Computed values

At the HSE06+BSE level, xenon (Im3̄m, no. 229) shows a ground-state direct-exciton binding energy of 1.556 eV, a lowest dipole-allowed exciton energy of 5.822 eV and an index of refraction n at a wavelength of 589 nm accounting for electron-hole attraction of 1.590. In the lab, Xe (solid, Fm-3m) shows an exciton binding energy of 1 eV (Frenkel exciton, gap minus lowest exciton energy) and a refractive index of 1.443 (at 546.1 nm, solid at the triple point).
At the MACE-MPA-0 (machine-learned potential) level, Ga₂STi₆ (Fm3̄m, no. 225) shows a V/N of 17.0 Å^3/atom.
At the PET-MAD-S 1.6 (machine-learned potential) level, Hg₄MgS₈Zn₃ (P3m1, no. 156) shows a formation energy per atom of -0.67 eV per atom.
At the r2SCAN+D3(BJ) level, α-CF4 (C2/c) (at 0.5 GPa) shows a computed direct band gap of 10.67 eV.
At the r2SCAN+D3(BJ) level, PtS₆Sn₂ (C2/m, no. 12) (biaxially strained by -0.5% in the (001) plane) shows a computed direct band gap of 1.748 eV.
According to PBEsol, Ge₂IrPd₂SiTi₃ (Amm2, no. 38) has a N(E) within ~0.2 eV of EF of 0.751 states/eV per atom.
According to PBEsol, Ag2CuSn (P4/mmm) has a V/N of 16.8 Å^3/atom.
At the r2SCAN level, Al₅FeHf (P4/mmm, no. 123) (at 2.5 gigapascals) shows an a-axis lattice constant of 4.053 Å, a length of lattice vector c of 6.613 Å, a D_calc of 5.645 g/cm^3, a mean nearest-neighbour distance of 2.528 Å, a shortest Fe–neighbor distance in the first coordination shell of 2.393 Å and a maximum first-shell bond length around iron of 2.393 Å.